namansilite (NaMnSi2O6) by DFT (r2SCAN) => formation energy -2.67 eV per atom